Simulation summary

When wurtzite AlN co-doped with Zn on 8.33% of cation sites and O on 8.33% of anion sites (relaxed lattice parameters and positions (zero stress), one Al₄₄Zn₄N₄₄O₄ SQS, no configurational averaging) is calculated with DFT-LDA (remark: not checked against measurements), the lattice constant a is 3.096 Å and the lattice constant c is 4.962 Å.

We ran r2SCAN+rVV10 on an O atom (bonded to Mo, and to Si and Ti of the surface) of intact adsorbed MoO2Cl2 on bare (001) surface of C54-TiSi₂ (surface coverage 0.64 nm⁻²) (remark: the thin slab distorts; the surface is metastable, as it has a lower form; partly dissociated, with a bond stretched by over 18%; at best metastable, as a reacted form is lower) and found that its bond length O-Mo is 2.13 Å, its bond length O-Si (to the surface) is 1.75 Å, its bond length O-Ti (to the surface) is 2.21 Å and its height above the adsorbate-free surface's top heavy atom is 1.4 Å.